Calculated properties

A top Sc atom (originally bonded to 6 F) carrying 1 Cl (the surface has 1 F fewer) on ScF3(100) at its sixfold site (1.62 nm² cell) was studied in r2SCAN+rVV10, where its Bader charge of the Sc atom equals 2.25 e, its outward displacement of the Sc atom equals -0.30 Å, its length of the Sc atom's shortest bond to the surface equals 2.02 Å and its number of the Sc atom's remaining bonds to the surface equals 5.